DFT results

formula & symmetry & system & theory & remark & result & measured \\
\hline
CuGaSeTe & #187 & - & LDA & doubtful: it includes the strain energy of another functional's geometry & enthalpy of formation -0.1 eV atom⁻¹ & - \\
In5P4Sb & I-4m2 & -2% uniaxial strain along [100] & GGA-PBEsol & - & unit cell dimension c 30.30 Å; theoretical density 5.070 g/cm3; average nearest-neighbor distance 2.572 Å; shortest Sb–X distance (X in the first shell) 2.751 Å; maximum first-shell Sb–neighbour separation r$_{max}$ 2.755 Å; mean transverse normal strain 0.582 % & - \\
CoNi$_{2}$Si$_{8}$Ti & #65 & - & r²SCAN & - & DOS within ~0.4 eV of E$_{F}$ 0.324 states/eV per atom & - \\
ordered In$_{0.5}$Ga$_{0.5}$ & #12 & - & GGA-PBEsol & - & average volume per atom 22 Å³/atom & - \\
AsBaLi$_{2}$MgO$_{8}$P & #143 & - & GGA-PBEsol & - & enthalpy of formation -2.4 eV atom⁻¹ & - \\
Al$_{6}$NiPt$_{3}$ & #156 & - & PET-OMat-S (machine-learned potential) & - & compression modulus 145 GPa & - \\
ZrN & P63/mmc & -0.5% uniaxial strain along [0001] & GGA-PBEsol & - & cell length a 3.173 Å; unit cell dimension c 5.620 Å; theoretical density 7.133 g/cm3; average nearest-neighbor distance 2.309 Å; shortest N–X distance (X in the first shell) 2.309 Å; maximum first-shell N–neighbour separation r$_{max}$ 2.309 Å & unstrained ZrN (cubic, Fm-3m): density = 7.09 g/cm³ (298 K) \\
C$_{2}$SiTi & #186 & in the unit cell of HfSiC$_{2}$ & GGA-PBEsol & doubtful & mean high-frequency relative permittivity 14.79; mean long-wavelength refractive index 3.845 & - \\